compound  functional  work per unit area to separate the interface into two free surfaces [J/m2]  closest atomic contact across the interface [angstrom]  contact potential difference [eV]
P213 RhSi(100) on P63/mmc Pt2B(0001)  r2SCAN+rVV10  3.23  2.32  -0.87
Fe$_3$Al(110) [Fm$\bar{3}$m]/Pt$_2$Si(112) [I4/mmm] stack  r2SCAN+rVV10  4.23  2.40  -0.43